Calculated properties

formula, space group, method, result
trigonal AgMnTeO6, "P-31c, #163", r2SCAN, "normalized volume derivative of the magnetic moment, (V/M)(dM/dV) 0.11; bulk modulus (K) 111 GPa"
monoclinic SrNi3As2, "C2/m, #12", r2SCAN, shortest Ni–As bond length 2.29 Å; shortest Sr–As bond length 3.15 Å
C21H15NO3, P-1, r2SCAN+rVV10, calculated electronic band gap 2.13 eV
rhombohedral Na3Pt10Si5, "R32, #155", r2SCAN, shortest Pt–Si bond length 2.36 Å; shortest Na–Pt bond length 2.90 Å
triclinic C18H34MgN4O14, "P-1, #2", r2SCAN+rVV10, electron effective mass at 15° from the b axis 3.7 mₑ; effective mass of electrons at an angle of 16° to the normal of the (100) plane 10 mₑ
CeTiO4, P2/c, r2SCAN, formation enthalpy -3.49 eV atom⁻¹
orthorhombic MoRh2Pt, "Amm2, #38", r2SCAN, volume 14.4 Å³/atom
monoclinic TaPt2Se3, "P21/m, #11", r2SCAN+rVV10, mean Bader basin volume V_Bader of Pt 19.3 Å³; mean Bader basin volume V_Bader of Ta 12.7 Å³; mean Bader basin volume V_Bader of Se 25.8 Å³